First-principles data

Ti2NiAl (I4/mmm), (100) surface, 6.2 Å film by optPBE-vdW (remark: doubtful: it includes the strain energy of another functional's geometry) → surface energy σ 1.9 J m-2
La5Rh2Au (Fmmm), neutral Au-on-Rh antisite (site 1 of 2), 32-atom cell, from the pure elements by HSE (remark: doubtful: it includes the strain energy of another functional's geometry) → formation energy 0.4 eV
ordered HgSn0.5Si0.5As2 (I-4, tetragonal) by GGA-PBEsol → bulk modulus B 60 GPa
ordered Cd0.25Hg0.75S0.5Te0.25Se0.25 (Amm2, orthorhombic) by Stillinger-Weber (force field) → mean atomic volume 28 Å^3/atom
TaNiCu (P-6m2), (11-20) surface, 6.2 Å film by r²SCAN → surface energy σ 2.6 J m-2
BiAlB2O6 (C2), Cd substituting for Al, 1 in 4 by GGA-PBEsol → total magnetic moment per cell 1 μ_B, max. atomic spin moment ms 0.167 μ_B
tantalum monoxide (TaO) (Pm-3m, cubic), Sb_Ta, sublattice concentration 1/12 by LAK (remark: doubtful: it includes the strain energy of another functional's geometry) → substitution energy E_sub 4.1 eV
InGa3N2As2 (R3m), (11-20) surface, 9.1 Å film by GGA-PBEsol → ionisation energy 4.6 eV